Calculated properties

Task: estimate the PBE result for a neutral Rh vacancy in Y2RhZn (P4/mmm) (32-atom cell).
Answer: density of states within about 0.4 eV of the Fermi level 0.720 states/eV per atom

Q: What does PBEsol give for the neutral Al vacancy (V(Al)) (next to 8 Al and 4 Ti) in Ti4Nb3Al9 (P4/mmm, no. 123) (32-atom supercell) (remark: doubtful: the average over energy may be far from the value at the Fermi level itself, and can even change the other way)?
A: The density of states within about 0.4 eV of the Fermi level is 0.656 states/eV per atom.

Task: estimate the PBEsol result for MgCu2 (R-3m, no. 166) (biaxially strained by -1.5% in the (111) plane).
Answer: density of states within about 0.4 eV of the Fermi level 0.404 states/eV per atom

Task: estimate the PBEsol+D3(BJ) result for lautite (CuAsS) (Pnma).
Answer: density of states within about 0.4 eV of the Fermi level 0.101 states/eV per atom

Q: What does LAK give for ordered PbSi1.5Ge2.5 (Imm2, no. 44)?
A: The density of states within about 0.4 eV of the Fermi level is 0.061 states/eV per atom.

Task: estimate the LDA result for a neutral As vacancy (site 1 of 2) in Sn4As3 (R-3m) (28-atom cell).
Answer: density of states within about 0.4 eV of the Fermi level 0.334 states/eV per atom

Q: What does optB88-vdW give for a Ta substitutional on vanadium (Ta(V)) in Zr3VC4 (Pm-3m, no. 221) (on 1 of 4 sublattice sites)?
A: The density of states within about 0.4 eV of the Fermi level is 0.367 states/eV per atom.

Q: What does r2SCAN give for a vanadium substitutional on Cr in CrSi2 (I4/mmm, no. 139) (on 1 of 9 sublattice sites) (remark: doubtful)?
A: The density of states within about 0.4 eV of the Fermi level is 0.196 states/eV per atom.

Task: estimate the PBEsol result for BaRh2 (Fd-3m).
Answer: density of states within about 0.4 eV of the Fermi level 1.493 states/eV per atom

Q: What does PBEsol give for Bi substituting for Nb in a sheet of NbWSe4 (16.7% Bi)?
A: The density of states within about 0.4 eV of the Fermi level is 0.426 states/eV per atom.

Task: estimate the PBEsol result for a neutral Al-on-B antisite in AlBSb2 (R3m) (28-atom cell).
Answer: density of states within about 0.4 eV of the Fermi level 0.094 states/eV per atom

Task: estimate the PBEsol result for a Fe substitutional on Co (Fe(Co)) in Co2NiSi6 (P-3m1, no. 164) (12.5% Fe doping).
Answer: density of states within about 0.4 eV of the Fermi level 0.297 states/eV per atom